Simulation summary

| Formula | Space group | Functional | net spin moment [Bohr magnetons per atom] |
|---|---|---|---|
| tetragonal nickel palladium hydride Ni2Pd3H | I4/mmm | r2SCAN | 0.39 |
| monoclinic Al4Ge3SiSe4 | Pm | r2SCAN+rVV10 | 0.00 |
| kamiokite (Fe2Mo3O8) | - | r2SCAN+U | 0.00 |
| hexagonal magnesium beryllium aluminum phosphide MgBe2AlP3 | P63 | r2SCAN | 0.00 |